SOGGA run on Ge5 S3 Sn1 Te3 (space group P1, triclinic), Li on the Ge site (site 3 of 5), 1 in 10 (remark: doubtful: it includes the strain energy of another functional's geometry) finished: substitutional energy = -1.61 eV
r²SCAN+SOC run on C3 Cu2 S3 (space group P-1, triclinic), Pt on the S site (site 2 of 3), 1 in 12 (remark: doubtful: it includes the strain energy of another functional's geometry) finished: substitutional energy = 2.26 eV
optB88-vdW run on AgHS (space group C2/m), F substituting for S, 1 in 16 (remark: doubtful: it includes the strain energy of another functional's geometry) finished: substitutional energy = -0.42 eV
r²SCAN+SOC run on NbW3S3Se5 (space group Pm), As substituting for S (site 2 of 3), 1 in 6 (remark: doubtful: it includes the strain energy of another functional's geometry) finished: substitutional energy = 1.92 eV
HSE06 hybrid DFT run on Cu4 Mn1 Pd1 (space group F-43m, cubic), Re on the Mn site, 1 in 4 (remark: doubtful: it includes the strain energy of another functional's geometry) finished: substitutional energy = 2.72 eV
PET-OMat-S+D3(BJ) (machine-learned potential) run on Mg2Cd3S3Te2 (space group Cm), As substituting for S (site 2 of 3), 1 in 9 finished: substitutional energy = 1.90 eV
PET-OMAD-S (machine-learned potential) run on Hf3ZrBi2As2 (space group P3m1), P substituting for As (next to 6 Hf), 1 in 8 finished: substitutional energy = -0.88 eV
HSE06 hybrid DFT run on Pd1 Ti1 (space group P4/mmm, tetragonal), In on the Pd site, 1 in 16 (remark: doubtful: it includes the strain energy of another functional's geometry) finished: substitutional energy = 0.92 eV
SevenNet-0 (machine-learned potential) run on LaCuO3 (space group R-3c), F substituting for O, 1 in 24 finished: substitutional energy = -1.71 eV
vdW-DF2 run on Ca3 La1 Sr2 Te6 (space group C2/m, monoclinic), K on the Sr site, 1 in 6 (remark: doubtful: it includes the strain energy of another functional's geometry) finished: substitutional energy = 0.21 eV
r2SCAN meta-GGA run on Fe4 In1 Ti1 (space group F-43m, cubic), W on the Ti site, 1 in 4 (remark: doubtful) finished: substitutional energy = 1.66 eV
r²SCAN-L run on Cu1 Li2 O4 Rh1 (space group P2/m, monoclinic), Au on the Cu site, 1 in 4 (remark: doubtful: it includes the strain energy of another functional's geometry) finished: substitutional energy = 1.70 eV
rev-vdW-DF2 run on Nb2 Pd1 (space group P4/nmm, tetragonal), Ta on the Nb site (next to 13 Nb and 1 Pd), 1 in 16 (remark: doubtful: it includes the strain energy of another functional's geometry) finished: substitutional energy = 0.00 eV
r²SCAN+SOC run on In1 Pd3 (space group Pm-3m, cubic), Be on the Pd site, 1 in 24 finished: substitutional energy = -0.19 eV
r²SCAN+D3(BJ) run on Hg3 Mg1 S6 Zn2 (space group Cm, monoclinic), As on the S site (next to 2 Hg and 2 Zn), 1 in 18 (remark: doubtful: it includes the strain energy of another functional's geometry) finished: substitutional energy = 2.13 eV
HSE06 hybrid DFT run on Ni1 Rh2 Zn3 (space group P-3m1, trigonal), Al on the Zn site (next to 1 Ni, 7 Rh and 6 Zn), 1 in 18 finished: substitutional energy = -1.89 eV